DFT results

a-InGaZnO4 obtained at a quenching rate of 3 K ps⁻¹, Zn atom (neighbours O at 1.93, 1.97, 2.09 and 2.19 Å; H at 1.82 Å; nearest metal In at 2.95 Å; 1.82 Å from the defect) at interstitial H (charge -1; as H on metal; nearest metals Zn at 1.8 Å, In at 2.0 Å, In at 2.4 Å, Ga at 2.7 Å and Ga at 2.7 Å)
functional: LAK ΔSCF on r²SCAN geometries
remark: not checked against measurements; a learned potential made the glass; usually not the lowest form at this charge; without the cell's charged background, about 0.2 eV higher per unit of positive charge
Zn 2p binding energy relative to the average for zinc in the defect-free film: -0.28 eV